zinc-blende GaAs (space group F-43m), As on Ga's site next to C on As's site | HSE06 | binding energy (positive if they attract) (As_Ga(+2) + C_As(-1) → As_Ga–C_As(+1)): 0.52 eV | binding energy (positive if they attract) (As_Ga(+1) + C_As(-1) → As_Ga–C_As(0)): 0.26 eV | binding energy (positive if they attract) (As_Ga(0) + C_As(-1) → As_Ga–C_As(-1)): 0.06 eV
bismuth copper oxytelluride (BiCuOTe) (space group #129), (102) facet, outermost layer CuO, subsurface Te | r2SCAN | tensile surface stress averaged over directions: 0.0 N/m
B4 zinc oxide, pair made of an interstitial lithium atom and a sulfur-on-oxygen substitution | HSE06 | binding energy (positive if they attract) (Fermi level at mid-gap): 0.14 eV | binding energy (positive if they attract) (Fermi level at the conduction band's bottom): 0.14 eV | binding energy (positive if they attract) (between neutral defects): 0.14 eV
S$_5$Sc$_6$Se (space group #12) | r2SCAN | nearest neighbours (Sc–S): 2.53 Å | nearest neighbours (Sc–Se): 2.73 Å
alpha-quartz SiO2 (space group P3221), Ga on Si's site next to S on O's site | PBE0 (remark: Ga_Si–S_O(+3) has rearranged away from the named sites; Ga_Si–S_O(+3) may not be converged; S_O(+2) may not be converged; the host may rearrange around S_O(+2)) | binding energy (positive if they attract) (Ga_Si(+1) + S_O(+2) → Ga_Si–S_O(+3)): 4.66 eV
Al$_2$Ga$_3$P$_3$S$_3$ (space group #25), silicon-on-aluminum substitution, in the growth that favours it most | r2SCAN with HSE06 band edges | formation energy with Fermi level at valence band top (charge +1): -0.80 eV | formation energy with Fermi level at valence band top (charge -1): 3.61 eV
rock-salt TmAs (space group Fm-3m), neutral As vacancy, As-rich | r2SCAN | unrelaxed formation energy: 3.88 eV
alpha-potassium bifluoride(100) surface, outermost layer a half layer of KH, subsurface F, from the bulk band edges | HSE06 | ionization energy: 8.9 eV
HfSnO3 (space group R-3) | r2SCAN+rVV10 | exfoliation energy: 15.0 meV/Å² | exfoliation energy: 38 meV/atom | layer ionisation energy: 5.84 eV
BLaN$_2$ (space group #2) | r2SCAN | computed band gap: 2.5 eV
CCoY$_2$(105) surface (space group #71), outermost layer Y, subsurface CoC | r2SCAN+rVV10 | surface energy: 1.3 J/m2
gadolinium orthogallate (GdGaO$_3$) (space group #62), (001) facet, outermost layer O, subsurface 2 O and Gd, from the bulk band edges | HSE06 | ionization energy: 6.9 eV